Calculated properties

| crystal | space group | theory | magnetic moment per atom [μB/atom] |
|---|---|---|---|
| YbCuSi | P6_3/mmc | r2SCAN | 0.00 |
| ScTaO4 | Pnc2 | r2SCAN | 0.00 |